Simulation summary

## Sc6Cu2O [P21/c], (10-2) surface
r²SCAN+rVV10 results
workfunction: 3.7 eV

## Au2AlO2 [P-3m1], (10-10) surface
r2SCAN results
workfunction: 5.9 eV

## (10-11) Zr6ThLa6SrN14 surface [R-3]
r2SCAN results
workfunction: 2.3 eV

## Ac2NTe [P4/nmm], (100) surface
PBEsol results
workfunction: 2.6 eV

## (20-21) AuHf2 surface [P6_3/mmc]
r2SCAN results
workfunction: 4.1 eV

## (211) AlCoY surface [Imma]
r2SCAN results
workfunction: 3.3 eV

## (010) SnAcGe surface [Cmmm]
r2SCAN results
workfunction: 4.5 eV

## (11-5) Sn4RhSc4 surface [C2/m]
r2SCAN results
workfunction: 4.2 eV

## Nd2Ni2In [P4/mbm], (211) surface, no spin
r2SCAN results
workfunction: 3.3 eV

## (111) NiTaAs surface [Pnma], NSP calculation
r2SCAN results
workfunction: 4.4 eV

## (211) Zr9S2 surface [I4_1/amd]
r2SCAN results
workfunction: 3.4 eV

## BiSe [Cmcm], (151) surface
r²SCAN+D4 results
workfunction: 4.5 eV

## (01-12) Ru2B surface [P-3m1]
r2SCAN results
workfunction: 4.8 eV

## (111) base-centered orthorhombic (BCO) NiTi surface, NSP calculation
r2SCAN results
workfunction: 4.2 eV

## (110) CuPt2Si surface [Pnma]
r2SCAN results
workfunction: 5.1 eV

## (310) Th3FeNiN5 surface [C2/m]
r²SCAN+rVV10 results
workfunction: 3.2 eV

## (113) Ga2ZnTi surface [P4_2/mmc]
r2SCAN results
workfunction: 4.3 eV

## (10-10) ReV3Hf2 surface [P6_3/mmc]
r2SCAN results
workfunction: 3.8 eV

## (0001) ZrY2C2 surface [P-3m1]
r²SCAN+rVV10 results
workfunction: 3.7 eV

## (001) Nb2Zr2LiGe2O surface [P4/nmm]
PBEsol results
workfunction: 2.8 eV

## LiMgAl2 [I4/mmm], (112) surface
r2SCAN results
workfunction: 4.0 eV

## SrAl3 [P63/mmc], (0001) surface
r2SCAN results
workfunction: 2.4 eV

## (112) AlMn3 surface [I4/mmm]
r2SCAN results
workfunction: 4.6 eV

## (310) WTi4C5 surface [I4/m]
r2SCAN results
workfunction: 3.9 eV